Simulation summary

NiFe5CoMn (space group P4/mmm, No. 123) / PET-OMat-S (machine-learned potential) / bulk modulus 151 GPa
Pb2STe (space group R-3m), P substituting for S, 1 in 7 / PET-OMat-S (machine-learned potential) / substitution energy 1.50 eV
PbPTe3 (space group R-3, No. 148), nanosheet, 2 layers / HSE06@PBE / theoretical smallest direct gap 1.635 eV
ordered In0.8Al0.2P0.6As0.4 (space group R3m, No. 160) / DFT-LDA / bulk modulus 69 GPa
ordered Hf0.5Zr0.5STe (space group Pm, No. 6), nanosheet, 1 layer / PBE+D3(BJ) / work function 4.63 eV
Mg3ICl5 (space group P31m, No. 157), nanosheet, 2 layers / r2SCAN+D3(BJ) / mean distance to the nearest neighbour 2.535 Å / height between the outermost atoms 9.551 Å / mean spacing of the layers 6.347 Å
ordered MgIn0.5Ga1.5O4 (space group R-3m, No. 166) / SevenNet-l3i5 (machine-learned potential) / transverse speed of sound in a polycrystal 3.557 km/s / elastic Debye temperature 526.1 K
Ti5Al2C3 (space group R-3m), Nb substituting for Ti (site 1 of 3), 1 in 20 / DFT-LDA / substitution energy 0.24 eV
FeTi2S4 (space group C2/m) / DFT-LDA / energy of formation -1.41 eV per atom
ordered YTiGe0.5Si0.5 (space group P4mm, No. 99), germanium-site gallium, 1 in 4 / PET-OMat-S (machine-learned potential) / substitution energy 0.88 eV
NiPdGe(001) slab (space group P4/nmm, No. 129), 12.4 Å film / DFT (PBEsol) / surface energy 1.28 J/m²
Mg3AlBS6 (space group Pmn21) / PBE+D3(BJ) (remark: doubtful: it includes the strain energy of another functional's geometry) / energy of formation -1.19 eV per atom
PbB2SnO6 (space group R-3, No. 148) / optB86b-vdW / theoretical widest gap near the Fermi level 3.364 eV / theoretical gap between filled and empty levels 3.364 eV
HfGe5N8 (space group I-4, No. 82), neutral nitrogen-site vacancy (next to 3 Ge), 28-atom cell, from the pure elements / DFT (PBEsol) / defect formation energy 2.49 eV
PdPtGeSi (space group Pmn2_1, No. 31) / DFT-LDA / density of states within about 0.2 eV of the Fermi level 0.255 states/eV per atom
ordered Hf0.75Zr0.25O2 (space group P-4m2, No. 115), neutral hafnium-site vacancy (site 2 of 2), 48-atom cell / DFT-LDA / net spin moment of the cell 4.001 μB / largest spin moment on one atom 0.496 μB
InCuS2 (space group P6_3/mmc, No. 194), copper-site nickel, 1 in 8 / DFT (PBE) / net spin moment of the cell 1 μB / largest spin moment on one atom 0.738 μB
PtNi(100) slab (space group C2/m, No. 12), 4.4 Å film / DFT (PBEsol) / density of states within about 0.2 eV of the Fermi level 1.916 states/eV per atom / spin polarisation near the Fermi level -70.06 % / largest spin moment on one atom 0.884 μB
AlSe (space group C2/m), sheet, 2 layers / DFT-LDA / ionization potential 5.18 eV
InScSiGeO7 (space group P1, No. 1), neutral oxygen-site vacancy (site 6 of 7), 33-atom cell, from the pure elements / DFT-LDA (remark: doubtful: it includes the strain energy of another functional's geometry) / defect formation energy 5.87 eV
AgBiAsI (space group R3m), (11-20) surface, 12.5 Å film / PBE+D3(BJ) (remark: doubtful: the cells may differ in a second way, such as a distortion that only some of them made, so their differences needn't come from the stated change) / electron affinity 4.05 eV
α-cristobalite SiO2 (space group P41212), (001) surface, 8.6 Å film / DFT-LDA / ionization potential 8.20 eV [lab value: SiO2 (amorphous): ionisation energy = 9.4 eV]
zinc blende Si0.5Ge0.5 (space group F-43m, No. 216) / DFT (PBE) / volume 21.9 Å³ per atom
WNbSe4 (space group Pmn2_1, No. 31), nanosheet, 2 layers / PBE+D3(BJ) / work function 5.43 eV
B4PN3 (space group P-43m) / DFT (PBE) / hole mass (harmonic mean over directions) 0.425 m_e / shear modulus (Hill average) 261.9 GPa / Young's modulus (Hill average) 596.9 GPa / highest zone-centre vibration of the computed cell 1152 cm⁻¹ / energy of mixing from BN and BP in the F-43m structure 484.4 meV/atom
HfGeO4(001) slab (space group I4_1/a, No. 88), 5.3 Å film / PBE0@PBE / electron affinity 3.24 eV
MgO(110) slab, 9.0 Å film / DFT (PBE) / surface energy 2.13 J/m² [lab value: MgO (Fm-3m): mean surface energy = 1 J/m² (298 K)]
ordered Al0.5In0.25Ga0.25Te (space group I222, No. 23) / PET-MAD-S 1.6 (machine-learned potential) / highest zone-centre vibration of the computed cell 325.1 cm⁻¹
ordered WS1.5Se0.5 (space group P2_1/m, No. 11), nanosheet, 2 layers / PBE+D3(BJ) / cleavage energy 0.57 J/m²
SnSiO4 (space group P-421m), (100) surface, 9.1 Å film / DFT (PBE) / theoretical band gap 1.84 eV
Ag / PET-MAD-S 1.6 (machine-learned potential) / shear modulus (Hill average) 30.06 GPa / Young's modulus (Hill average) 80.57 GPa / elastic constant C11 107.1 GPa / elastic constant C12 72.36 GPa / elastic constant C44 43.40 GPa / Poisson's ratio (Hill average) 0.340 [lab value: shear modulus = 30 GPa (fcc), Young's modulus = 75.8 GPa (fcc, average), C11 = 122.2 GPa (fcc, single crystal, 298 K, adiabatic), C12 = 93.4 GPa (single crystal, 293 K), C44 = 46 GPa (cubic, single crystal, 298 K), Poisson's ratio = 0.38 (fcc)]
Sc7ZrN8 (space group Fm-3m, No. 225) / MACE-MPA-0 (machine-learned potential) / energy of mixing from ScN and ZrN in the Fm-3m structure -32.70 meV/atom / Poisson's ratio (Hill average) 0.175 / longitudinal speed of sound in a polycrystal 9.572 km/s / transverse speed of sound in a polycrystal 6.005 km/s / elastic Debye temperature 870.5 K